Simulation summary

When a Ga vacancy near the interface of Al2O3 on GaN(0001) (6.1 Å into the GaN from interface 1, the Ga face, (0001), of GaN against Al2O3, at a site bonded to 4 N, Fermi level at the VBM of GaN, against α-Ga) is calculated with r2SCAN meta-GGA (remark: one site in one model; a broken-symmetry spin state; not checked against measurements), the formation energy (charge +1) is 7.44 eV.
We ran RPBE//rev-vdW-DF2 on Rh(CH3C(O)CC(CH3)O)(acac) adsorbed on Al/Rh-terminated RhAl(110) (acac: acetylacetonate) (remark: the same calculation in rev-vdW-DF2 missed its lab check) and found that its formation energy (against Rh(s), CH4(g), H2O(g) and H2(g)) is 13.26 eV.
We ran HISS on interstitial H near the interface of amorphous SiO2 on amorphous InGaZnO4 (0.6 Å into the amorphous SiO2 from interface 2, bonded to 1 O at charge +1, bonded to 1 In + 1 Zn at charge -1, Fermi level at the VBM of amorphous InGaZnO4, against H2 molecules) (remark: one site in one model; includes a wider rearrangement of the stack; its depth differs with its charge; not checked against measurements) and found that its formation energy (charge -1) is 4.59 eV.
We ran DD-PBE0 on one added water molecule (whole or as two hydroxyls) in amorphous In-Zn oxide (In:Zn = 1:5) (at a site beside a void where it rests at charge 0 as two hydroxyls, with O bonded to Zn at 2.03 Å, Zn at 2.07 Å, In at 2.19 Å, and O bonded to Zn at 1.96 Å, Zn at 1.96 Å, Fermi level at the conduction band minimum, against water vapour) (remark: a learned potential made the glass; not checked against measurements, and a related check on crystals missed; without dispersion; one site in one model) and found that its formation energy (charge 0) is -1.09 eV.
We ran rev-vdW-DF2 on CH(ads) on Ru(101̄5) (remark: this method missed its lab check) and found that its formation energy (against CH4(g) and H2(g)) is 0.40 eV.
When cyclo[CH2CHCHCHCHCH] adsorbed on W(110) is calculated with r2SCAN+rVV10//rev-vdW-DF2 (remark: the same calculation in rev-vdW-DF2 missed its lab check), the formation energy (against CH4(g) and H2(g)) is 4.34 eV.
We ran HSE06 hybrid DFT on a near-interface Si vacancy in Si₄O₅N₂/Si(001) (in Si, 8.9 Å from interface 2, site coordinated by 4 Si, EF at the Si VBM, chemical potential referenced to Si) (remark: one site in one model; a nearby site is lower; a lower state of another sort isn't counted; a broken-symmetry spin state; not checked against measurements) and found that its formation energy (charge 0) is 4.22 eV.
When Si2 adsorbed on Si-terminated tetragonal MoSi2(112) is calculated with r2SCAN+rVV10//rev-vdW-DF2 (remark: the same calculation in rev-vdW-DF2 missed its lab check; the surface itself rearranges), the formation energy (against SiH4(g) and H2(g)) is -0.23 eV.
When a Ni(PF₃)₂ surface species on NiSi(010) with Ni and Si in the outermost layer (axis lengths b < a < c) is calculated with rev-vdW-DF2 (remark: this method missed its lab check), the formation energy (against Ni(s), HF(g), PH3(g) and H2(g)) is -5.14 eV.
When F_i defect in amorphous In-Ga-Zn oxide, cation ratio In:Ga:Zn = 4:1:1 (average over sites, Fermi energy at the conduction band bottom, with respect to ½F₂) is calculated with r2SCAN meta-GGA (remark: a learned potential made the glass; not checked against measurements), the formation energy (charge -1) is -3.00 eV.
We ran RPBE//rev-vdW-DF2 on the CHCHC–TiSi₂(131) adsorption system (Strukturbericht C54 substrate, Si/Ti termination, Miller indices in the a < b < c setting) (remark: the same calculation in rev-vdW-DF2 missed its lab check) and found that its formation energy (against CH4(g) and H2(g)) is 4.06 eV.
When the F dopant at the O site of amorphous In-Zn-O with cation ratio In:Zn = 1:2 (at an O site originally bonded to Zn at 1.93 Å, Zn at 2.07 Å, Zn at 2.07 Å, Zn at 2.15 Å, Zn at 2.16 Å, Fermi level at the conduction band minimum, against ½F2 and ½O2) is calculated with HSE06 hybrid DFT (remark: a learned potential made the glass; not checked against measurements; one site in one model), the formation energy (charge +1) is -1.10 eV.
We ran DD-PBE0 on Cl_i defect in amorphous In-Ga-Zn oxide, cation ratio In:Ga:Zn = 1:3:6 (site with chloride when q = -1, Cl–Zn bond lengths 2.37 and 2.38 Å, n-type limit with EF at the CBM, vs. 1/2 Cl₂) (remark: a learned potential made the glass; not checked against measurements; one site in one model) and found that its formation energy (charge -1) is -1.81 eV.
We ran optB88-vdW//rev-vdW-DF2 on Mo(HBr)(NH2)Br adsorbed on Mo/N-terminated β-Mo2N(001) (remark: the same calculation in rev-vdW-DF2 missed its lab check; some starts fell apart, so it may be short-lived) and found that its formation energy (against Mo(s), HBr(g), NH3(g) and H2(g)) is -2.93 eV.
We ran r2SCAN+rVV10//rev-vdW-DF2 on surface-bound SiFI on silicon-terminated NiSi₂(111) (remark: the same calculation in rev-vdW-DF2 missed its lab check; some starts fell apart, so it may be short-lived) and found that its formation energy (against HF(g), SiH4(g), HI(g) and H2(g)) is -2.30 eV.
We ran HSE06 hybrid DFT on interstitially incorporated C close to where the SiO₂ film meets the 4H-SiC(112̄0) substrate (6.4 Å into the 4H-SiC from interface 1, bonded to 1 C + 2 Si at charge +2, bonded to 1 C + 3 Si at charge -2, Fermi level at the VBM of 4H-SiC, against graphite) (remark: one site in one model; not checked against measurements) and found that its formation energy (charge +2) is 4.08 eV, its formation energy (charge +1) is 4.97 eV, its formation energy (charge 0) is 6.58 eV, its formation energy (charge -1) is 8.98 eV and its formation energy (charge -2) is 11.76 eV.